[PBEsol on rescaled r²SCAN geometries] excess fluorine atom in a-Mo2C, average over simulation cells, zero-point energy not included (remark: not checked against measurements; a most stable site has a host atom moved to another place, and a lower one may have been missed; a site's energy may be too low, if the glass itself settled; a learned potential made the glass): solution energy Es per dissolved atom at the energetically preferred site, from F2 gas = -1.59 eV
[RPBE on rescaled rev-vdW-DF2 geometries] Zn substituting for one Ta atom at a depth of 1.2 Å in Si-terminated TaSi2(10-12) (remark: the same calculation in rev-vdW-DF2 missed its lab check on pure metals): Zn_Ta defect formation energy with chemical potentials from solid Zn and solid Ta = 1.71 eV, energy change on moving the impurity to this site from an equivalent site 4.2 Å below the surface = -1.90 eV
[hybrid DFT (HSE06)] 2H-MoTe2 (space group P63/mmc), In on Mo's site, with the pure elements as reservoirs (remark: a hybrid suits this metal reservoir poorly; not checked against measurements): defect formation energy E^f for a mid-gap Fermi level = 3.04 eV, most stable charge state with the Fermi level at midgap = -1 e, defect formation energy at the valence band maximum (q = 0) = 3.16 eV, defect formation energy at the valence band maximum (q = -1) = 3.65 eV, defect formation energy at the valence band maximum (q = -2) = 4.56 eV
[rev-vdW-DF2] sphalerite-type ZnS(110) with a 2:1 mix of molecular and dissociated (SH + H) H2S, totaling one molecule per surface Zn, band of the S-H stretch of SH bonded to Zn (the lower in wavenumber of 2 such; one mode per cell), 1.2 nm² per periodic cell: average length of the stretching bonds = 1.364 Å
[harmonic transition-state theory on rev-vdW-DF2] acac_ad + H2O2_ad → Hacac_ad + OOH_ad on the (111) surface of Rh, Hacac: acetylacetone (enol), acac: acetylacetonate (remark: this method missed its lab check on barriers; the path may rise further; only an estimate, as no saddle converged): log10 k_fwd (s⁻¹ per site, unit coverages) at 200 °C = 13.0, log10 k_fwd (s⁻¹ per site, unit coverages) at 300 °C = 12.9, log10 k_fwd (s⁻¹ per site, unit coverages) at 400 °C = 12.8
[DFT (PBEsol)] 4H-SiC, Al diffusing interstitially, path: the lowest for long-range travel within one plane, charge +1 (remark: a rival form or path lies close; not checked against measurements): ΔP_min, lowest principal value of the transition-state elastic dipole tensor less the orientational average of the ground-state one (P > 0 for expansion) = -10.7 eV, second-largest eigenvalue of the migration dipole tensor P_sad − ⟨Pgs⟩, ground state averaged over its orientations, positive sign for dilation = -3.8 eV, highest principal value of the activation elastic dipole tensor (saddle point minus orientation-averaged ground state, positive for expansion) = 18.1 eV
[PBEsol + non-self-consistent spin-orbit coupling on rescaled r²SCAN geometries] RuAl (space group Pm-3m), free-standing 0.75 nm thick (100) film, 5 atomic layers, both faces Al-terminated, 300 K, current along [010] (remark: not checked against measurements): ballistic conductance divided by width (Gb/W) = 4.91 G₀/nm, ballistic conductance per unit cross-sectional area = 0.512 ×10¹⁵ S/m², specific ballistic conductance (G/A) divided by its bulk value = 0.405, (σ/τ)/(σ/τ)_bulk at equal constant τ = 0.458
[PW6B95-D3(BJ)//ωB97X-D3(BJ)] protonolysis reaction SiHCl3(g) + N2H4(g) → SiCl3NHNH2(g) + H2(g): enthalpy change from reactants to products at 298 K = -63.3 kJ mol⁻¹